Calculated properties

[DFT-r2SCAN] rhombohedral Ca3SiO5 in R3m, (10-14) surface: surface formation energy = 1.16 J/m²
[DFT-r2SCAN] Ga₂Fe₃(022̄1) surface in R3̄m, #166 (remark: perhaps lowered by a distortion): surface formation energy = 1.58 J/m²
[DFT-r2SCAN] lithium indium telluride(010) surface in Pna2₁, #33, terminated at a different atomic plane: surface formation energy = 0.31 J/m²
[r2SCAN+rVV10] Bi₄CuNiMg₂Sm₂(001) surface in Pmm2, #25, NM calculation: surface formation energy = 0.58 J/m²
[r2SCAN+rVV10] YZr4O9 in P1, (10-1) surface: surface formation energy = 1.06 J/m²
[DFT-PBEsol] InPd₈B(101̄1) surface in P3̄m1, #164: surface formation energy = 1.59 J/m²
[DFT-r2SCAN] Pb15ZnS32 in C2, (10-1) surface: surface formation energy = 0.36 J/m²
[DFT-PBEsol] La2Ni2S in R-3m, (10-17) surface, no spin: surface formation energy = 1.08 J/m²
[DFT-r2SCAN] Al₁₉Ir₈Li₉(112̄2) surface in P3̄1m, #162: surface formation energy = 1.42 J/m²
[DFT-r2SCAN] Bi2Sn2S5 in Pnma, (100) surface: surface formation energy = 0.15 J/m²
[DFT-r2SCAN] Ga₇Pd₁₆Zr₆(311) surface in Fm3̄m, #225: surface formation energy = 1.72 J/m²
[DFT-r2SCAN] ordered GaTe₀.₅Se₀.₅(101̄7) surface in R3m, #160 (remark: may be polar): surface formation energy = 0.40 J/m²